## tetragonal MnSmSb$_{2}$ [P4/nmm]
r2SCAN results
E$_{f}$: -0.80 eV atom⁻¹

## Ta13W6Pb [P4/mmm]
r2SCAN+rVV10 results
mean atomic volume: 17.4 Å3/atom

## tetragonal Pt$_{2}$NiV [I4/mmm], neutral Pt-site vacancy (v$_\text{Pt}$)
r2SCAN results
change in total supercell magnetisation on introducing a vacancy: 0.00 μ_B

## tetragonal Ti$_{3}$Sr$_{2}$KON$_{5}$ [P4/nmm]
HSE06 results
calculated direct band gap: 1.76 eV